Computed values

HSE06-D3(BJ)//r²SCAN+rVV10 run on hydroxylated monoclinic HfO2(001), with 7.6 bridging OH per nm², reaction O-H* + GaMe3 → O-GaMe2* + CH4 (first ligand exchange), slab area 1.06 nm² per cell (remark: r2SCAN+rVV10 missed its lab check on barriers) finished: activation barrier (from the adsorbed state) = 0.66 eV, transition-state energy (relative to the separated reactants) = -0.58 eV, reverse barrier (from the adsorbed products) = 0.91 eV, overall barrier (largest rise from any state to a later one, desorption included) = 0.66 eV
RPBE//r²SCAN+rVV10 run on (111) surface of silicon with one Br atop every top-layer Si atom, etch step (*Si)2SiBr2 + HBr(g) → (*Si)SiBr3 + *SiH (HBr breaking the Si-Si back bond; once the site has reacted with 1 HBr), 1.15 nm^2 surface supercell (remark: r2SCAN+rVV10 missed its lab check on barriers; a barrierless path may exist; a higher saddle may lie on the way; includes the strain of a crowded layer; other bonds change too; the saddle covers only a later part of the step) finished: activation barrier (from the adsorbed state) = -0.60 eV, transition-state energy (relative to the separated reactants) = -0.57 eV, overall barrier (largest rise from any state to a later one) = 0.03 eV
ωB97M-V//r²SCAN+rVV10 run on methylated amorphous SiO₂ with 2.8 Si-CH₃/nm² and 1.4 OH/nm² (model of SiOCH), reaction C4H11O3Si* + H* → C4H10 + H2O3Si* at a full inhibitor layer of butyltrihydroxysilane (bound by Si(nBu)(OH)3 → SiC4H11O3* + H*; 2.8 per nm²), simulation cell cross-section 1.45 nm² (remark: r2SCAN+rVV10 missed its lab check on layers' densities and losses; one patch of a glass that a learned potential made; the slab may have a lower form) finished: activation barrier = 2.66 eV, reaction energy (to the adsorbed products) = -0.85 eV, reaction energy (to the separated products) = -0.35 eV, desorption energy of the gaseous product = 0.50 eV
r²SCAN+rVV10 run on β-Si₃N₄(0001) bearing 6.0 NH₂ groups and 6.0 NH groups per nm², reaction N-MoCl4* + NH3 → N-MoCl3(NH2)* + HCl (co-reactant's ligand exchange; following N-H* + MoCl5 → N-MoCl4* + HCl; the grafted Mo is bonded to one N of the surface; one surface proton has also moved), periodic surface cell, 1.50 nm² (remark: this method missed its lab check on barriers) finished: activation barrier (from the adsorbed state) = 1.37 eV, transition-state energy (relative to the separated reactants) = 0.46 eV
r²SCAN+rVV10 run on hydroxylated α-Al2O3(0001), with 15.3 bridging OH per nm², reaction O-H* + AlH3(NEtMe2) → O-AlH2(NEtMe2)* + H2 (first ligand exchange), 1.37 nm² cell (remark: this method missed its lab check on barriers) finished: activation barrier (from the adsorbed state) = 0.66 eV, transition-state energy (relative to the separated reactants) = -0.47 eV, reverse barrier (from the adsorbed products) = 0.93 eV
ωB97M-V//r²SCAN+rVV10 run on OH-functionalized 4H-SiC(0001) with one group on each top-layer Si atom, reaction OH* + BuSH → SBu* + H2O (BuSH = butanethiol), simulation cell cross-section 0.98 nm² (remark: r2SCAN+rVV10 missed its lab check on barriers; a higher saddle may lie on the way; on the hexagonally stacked one of this polytype's two terraces) finished: activation barrier (from the adsorbed state) = 3.44 eV, transition-state energy (relative to the separated reactants) = 2.87 eV
rev-vdW-DF2//r²SCAN+rVV10 run on otherwise unpassivated Si(001)-(2×1) with Ge in the topmost layer, reaction SiH2CH3* → SiH(CH3)* + H* (decomposition of an adsorbed fragment; the group's H moves to a surface Ge atom that is three or more bonds from its site, and its Si atom bonds to a surface Ge atom that is two bonds from its site) at the two atoms of one dimer (Ge-SiH2CH3 and Ge-H), periodic surface cell, 2.36 nm² (remark: r2SCAN+rVV10 missed its lab check on barriers; a state with two lone dangling bonds may have a lower, spin-polarized form; the saddle may be that of another motion) finished: activation barrier = 1.41 eV, reverse barrier = 0.96 eV
r²SCAN+rVV10 run on non-crystalline SiCN hydrogenated to 39 at.% H (cell formula Si₃₆N₂₂C₂₈H₅₄), reaction Si-H + HF → Si-F + H2 of one molecule with one Si-H bond, bond with min. ETS among those tested (remark: barely checked against measurements; the glass is a bond-switching model; probably about 0.2 eV too low, to judge by coupled cluster on molecules) finished: activation barrier (from the molecule's lowest state beside the bond) = 0.92 eV
rev-vdW-DF2//r²SCAN+rVV10 run on bare rhenium (0001) facet, etch step HF(g) → F (on 3 Re) + H (on 3 Re) (HF breaking its H-F bond), 1.05 nm^2 surface supercell (remark: not checked against measurements) finished: activation barrier (from the adsorbed state) = 0.24 eV, transition-state energy (relative to the separated reactants) = 0.02 eV, reverse barrier = 1.23 eV, overall barrier (largest rise from any state to a later one) = 0.24 eV
rev-vdW-DF2//r²SCAN+rVV10 run on clean (110) surface of molybdenum, reaction MoOCl4 → MoOCl3* + Cl* at a full inhibitor layer of acetylacetone (enol) (bound by Hacac → C5H7O2* + ½ H2; 3.3 per nm²), simulation cell cross-section 1.54 nm² (remark: not checked against measurements; an unconfirmed saddle; the adsorbed precursor is ionized, so this holds only at about one per cell) finished: activation barrier (from the adsorbed state) = 1.08 eV
rev-vdW-DF2//r²SCAN+rVV10 run on clean Ge(001)-(2×1) surface, εxx = εyy = −1.5%, reaction SiH2Cl2(g) → SiHCl2* + H* (dissociative adsorption) at the two atoms of one dimer (bare Ge and bare Ge), periodic surface cell, 2.48 nm² (remark: r2SCAN+rVV10 missed its lab check on barriers) finished: activation barrier (from the adsorbed state) = 0.64 eV, transition-state energy (relative to the separated reactants) = 0.26 eV, reverse barrier = 1.56 eV, overall barrier (largest rise from any state to a later one) = 0.64 eV
HSE06-D3(BJ)//r²SCAN+rVV10 run on H-passivated Ge(110), reaction H* + H* → H2(g) (recombinative desorption) at two bonded surface atoms (Ge-H and Sn-H), periodic surface cell, 1.36 nm² (remark: r2SCAN+rVV10 missed its lab check on barriers; a higher saddle may lie on the way; the surface rearranged as it relaxed) finished: activation barrier = 1.98 eV, reverse barrier (from the adsorbed products) = 1.05 eV